optB86b-vdW predicts that ordered Ba0.5Sr0.5Mg2Ag3 in No. 191 (remark: doubtful: it includes the strain energy of another functional's geometry) has an E_mix (ref. SrMg2Ag3 and BaMg2Ag3, both P6/mmm) of -1.246 meV/atom.